r2SCAN+U run on Co4Mn5O10 (space group #9) finished: largest atomic magnetic moment = 4.04 Bohr magnetons, magnetic polarization J = 0.10 T, energy of the lowest non-ferromagnetic order relative to the ferromagnetic state = -82 meV per magnetic atom
r2SCAN meta-GGA run on cubic Laves phase ZrV2 (remark: the magnetic order is undecided) finished: largest atomic magnetic moment = 1.19 Bohr magnetons, magnetic polarization J = 0.00 T, abs((N_↑ − N_↓)/(N_↑ + N_↓)) at EF = 0.00 %, energy of the lowest non-ferromagnetic order relative to the ferromagnetic state = -17 meV per magnetic atom
r2SCAN+U run on FeCr3O6 (space group #146) finished: largest atomic magnetic moment = 3.89 Bohr magnetons, magnetic polarization J = 0.47 T, energy of the lowest non-ferromagnetic order relative to the ferromagnetic state = -88 meV per magnetic atom
r2SCAN meta-GGA run on La2Th3Sn3B (space group #193) (remark: the magnetic order is undecided) finished: largest atomic magnetic moment = 0.17 Bohr magnetons, magnetic polarization J = 0.00 T, abs((N_↑ − N_↓)/(N_↑ + N_↓)) at EF = 0.00 %, energy of the lowest non-ferromagnetic order relative to the ferromagnetic state = -2 meV per magnetic atom
r2SCAN+U run on BaNd2CuO5 (space group Pnma) (remark: 4f moments left out) finished: largest atomic magnetic moment = 0.65 Bohr magnetons, magnetic polarization J = 0.00 T, energy of the lowest non-ferromagnetic order relative to the ferromagnetic state = -7 meV per magnetic atom
r2SCAN meta-GGA run on CoFe2S4 (space group Imma) finished: largest atomic magnetic moment = 3.43 Bohr magnetons, magnetic polarization J = 0.04 T, abs((N_↑ − N_↓)/(N_↑ + N_↓)) at EF = 6 %, energy of the lowest non-ferromagnetic order relative to the ferromagnetic state = -156 meV per magnetic atom
r2SCAN meta-GGA run on Co2Ni6Zn (space group #71) finished: largest atomic magnetic moment = 2.00 Bohr magnetons, magnetic polarization J = 0.87 T, abs((N_↑ − N_↓)/(N_↑ + N_↓)) at EF = 55 %, energy of the lowest non-ferromagnetic order relative to the ferromagnetic state = 25 meV per magnetic atom
r2SCAN meta-GGA run on AlNb2O6 (space group #136) finished: largest atomic magnetic moment = 0.22 Bohr magnetons, magnetic polarization J = 0.00 T, energy of the lowest non-ferromagnetic order relative to the ferromagnetic state = -5 meV per magnetic atom
r2SCAN meta-GGA run on MnPd9 (space group #83) finished: largest atomic magnetic moment = 4.18 Bohr magnetons, magnetic polarization J = 0.56 T, abs((N_↑ − N_↓)/(N_↑ + N_↓)) at EF = 44 %, energy of the lowest non-ferromagnetic order relative to the ferromagnetic state = 34 meV per magnetic atom
r2SCAN+U run on K3Ni5O10 (space group #8) finished: largest atomic magnetic moment = 0.96 Bohr magnetons, magnetic polarization J = 0.00 T, energy of the lowest non-ferromagnetic order relative to the ferromagnetic state = -4 meV per magnetic atom
r2SCAN meta-GGA run on LiFe5O8 (space group P4332) finished: largest atomic magnetic moment = 3.78 Bohr magnetons, magnetic polarization J = 0.41 T, energy of the lowest non-ferromagnetic order relative to the ferromagnetic state = -394 meV per magnetic atom; vs observed: saturation magnetisation 0.39 T (saturation)
r2SCAN+U run on AgNi2TeO6 (space group #1) finished: largest atomic magnetic moment = 1.69 Bohr magnetons, magnetic polarization J = 0.10 T, energy of the lowest non-ferromagnetic order relative to the ferromagnetic state = -26 meV per magnetic atom